[r2SCAN on r2SCAN+rVV10 geometries] α-cristobalite SiO2(101) with 4.9 single silanols per nm², surface O atom (bonded to 2 Si; 1.9 Å below the surface's top heavy atom; one of 12 alike): Q_Bader of O (ground state) = -1.62 e, Bader atomic charge q(O) in the core-hole final state, hole charge counted = -0.90 e, CLS_max − CLS_min for O 1s over like atoms (initial state) = 0.10 eV
[r2SCAN+rVV10] HfCl₄ adsorbed on bare 4H-SiC(11-20), molecularly adsorbed at 0.93 per nm²: shortest Cl(adsorbate)-Si(surface) bond length = 2.21 Å, shortest Hf(adsorbate)-C(surface) bond length = 2.17 Å, largest change in Hf-Cl bond length on adsorption = 0.286 Å
[PBEsol] NiSi (space group No. 62), randomly placed interstitial O atoms, 6.2 defects per 100 lattice sites (remark: a cell changed shape, which a film might not allow; not fully relaxed): r.m.s. atomic displacement √⟨u²⟩ relative to the lattice sites = 0.21 Å, largest principal strain against the perfect crystal at equal volume (in any cell, uncertain by up to 2 points) = 5.3 %, average CN (interstitial–Si) = 1.8, average CN (interstitial–Ni) = 2.9
[HSE06-D3(BJ)//r2SCAN+rVV10] amorphous Si₃N₄, surface groups: 4.3 NH₂/nm² + 4.3 NH/nm², reaction NH2* + Si(nBu)(OH)3 → C4H11O3Si* + NH3 (Si(nBu)(OH)3 = butyltrihydroxysilane), lateral cell area: 1.16 nm² (remark: not checked against measurements; its edge-sharing tetrahedra may be unusually reactive; one patch of a glass that a learned potential made; the slab has a lower form): reaction energy to the adsorbed products, relative to the separated reactants = -1.80 eV, reaction energy from the separated reactants to the separated products = -1.41 eV, gaseous product desorption energy = 0.40 eV
[rev-vdW-DF2] SiICH₃* → SiCH₃* + I* on the Si-terminated tetragonal WSi₂(112) surface (remark: the saddle is mainly another motion than the bond's breaking): length of the breaking Si-I bond in the transition state = 2.62 Å, TS imaginary mode frequency with a frozen slab (absolute value) = 16 cm⁻¹, net Bader charge of the adsorbate at the transition state = -0.09 e, ZPE correction to the forward barrier = -0.01 eV
[r2SCAN with HSE06 band edges] bixbyite Y₂O₃, Ca substituting for Y, at the 8a Wyckoff position with 6 O nearest neighbours, average distance 2.28 Å (remark: a further charge may be stable; this method missed its lab check): most positive stable charge state = 0.00 e, lowest stable charge state q = -1 e
[scalar-relativistic r2SCAN] an isolated pair of neutral I and Cs atoms, lowest electronic state found, relative to the separate atoms (remark: not checked against measurements): interatomic potential at 2.4 Å = 0.474 eV, interatomic potential at 2.6 Å = -1.742 eV, interatomic potential at 2.8 Å = -2.923 eV
[r2SCAN] fluorite CaF₂, P substituting for F: N_unpaired (q = +6) = 0.0, N_unpaired (q = +4) = 0.0, N_unpaired (q = +2) = 0.0, N_unpaired (q = +1) = 1, N_unpaired (q = 0) = 0.0, N_unpaired (q = -1) = 1
[one-shot HSE06 on r2SCAN+rVV10 orbitals and geometries] free-standing (101)-oriented film of polar orthorhombic HfO₂ (Pmn21, 6 cation layers thick), indexed on a 3.4 × 5.1 × 3.8 Å cell, with 1 × (OH⁻ added on the positive face and H⁺ added on the negative face) per 26 Å² cell, faces named by its polarization as cut (remark: not checked against measurements; the film left that phase as it relaxed, and what it became depends on the search; rough, as the bare film leaves this phase): total-energy change per pair of compensating surface charges, relative to the bare film, with H₂O consumed (negative if favored) = 0.510 eV
[harmonic transition-state theory on optB88-vdW//rev-vdW-DF2] HCHO(ads) → CH₂(ads) + O(ads) on Ni-terminated δ-Ni₂Si(100) (axes b < a < c) (remark: the same calculation in rev-vdW-DF2 missed its lab check on barriers): log₁₀ of the forward rate constant kf (s⁻¹) at 200 °C = 6.5, log₁₀ of the forward rate constant kf (s⁻¹) at 300 °C = 7.6, log₁₀ of the forward rate constant kf (s⁻¹) at 400 °C = 8.5, log10 of the reverse reaction rate per site in s⁻¹ at unit coverages and 300 °C = 3.0, log10 of the reaction probability per incident gas molecule at 300 °C = -0.4
[r2SCAN+rVV10] clean (0001) surface of ruthenium, surface Ru atom (bonded to 9 Ru, and to W of the adsorbate; 0.1 Å above the adsorbate-free surface's top heavy atom) beside reacted WCl5 (split into Cl3W (on Ru) and 2 × Cl (on Ru)), surface coverage 0.99 nm⁻² (remark: other products may be lower): length of the shortest ruthenium–ruthenium bond = 2.60 Å, max. Ru-Ru bond distance = 2.90 Å, Ru–W bond length to the adsorbate = 2.24 Å
[transition-state theory on optB88-vdW//r2SCAN+rVV10] amorphous Al2O3 with 7.2 OH per nm², H2 adsorbed on a full inhibitor layer of methanesulfonic acid (bound by MeSO3H + OH* → CH3SO3* + H2O; 3.6 per nm²), 1.11 nm² cell, gas at 10 Pa (remark: r2SCAN+rVV10 missed its lab check on layers' densities and losses; one patch of a glass that a learned potential made; the reference surface relaxed to a lower form; the slab has a lower form): log10 of the equilibrium fractional coverage by the intact molecule at 250 °C, ignoring reactions = -7.5
[dielectric-dependent range-separated hybrid r2SCAN] extra W atom at an in-layer interstitial site of free-standing ML 2H-WSe₂ at 2% compressive biaxial strain (remark: the same atoms are lower as another defect; such values missed their lab check): (1+/0) defect level above the top of the valence band = 0.47 eV, donor ionization energy (1+/0) = 2.20 eV, defect level ε(+1/0) with respect to the vacuum level = -5.23 eV, acceptor ionization energy (0/1-) = 2.39 eV, (0/1-) defect level below the bottom of the conduction band = 0.27 eV, defect level ε(0/-1) with respect to the vacuum level = -3.31 eV
[PBEsol + transition-state theory with r2SCAN vibrations] Mo₃Al (space group No. 223), off-stoichiometric, +0.2 at.% Al (remark: the same calculation in r2SCAN missed its lab check on diffusion in compounds; a lower path may exist): local Arrhenius slope at 300 °C, as an activation energy, of the net-transport (not tracer) diffusivity of Mo = 4.46 eV, lg D of Mo at 100 °C, mass-transport diffusivity rather than tracer diffusivity, D in cm² s⁻¹ = -62.0, lg D of Mo at 300 °C, mass-transport diffusivity rather than tracer diffusivity, D in cm² s⁻¹ = -41.0, lg D of Mo at 400 °C, mass-transport diffusivity rather than tracer diffusivity, D in cm² s⁻¹ = -35.1
[r2SCAN+rVV10] Sn(NMe2)4 adsorbed on bare amorphous InGaZnO4, molecularly adsorbed at 0.86 per nm² (remark: one small patch, and a learned potential made the glass): Q_Bader(adsorbate), net = 0.24 e, adsorption-induced change in vacuum level, ΔE_vac = -1.42 eV
[r2SCAN] ZB GaAs, Ni in an interstitial position, total spin moment of 1 μB in the +1 charge state and 0 μB in the 0 charge state, with a metastable structure in the 0 charge state (remark: one charge would lose its carrier to a band; one vibration describes it poorly; from an extrapolated curve; such values missed their lab check): dimensionless Huang–Rhys coupling constant S for the defect relaxing in charge state +1 from its charge 0 geometry = 47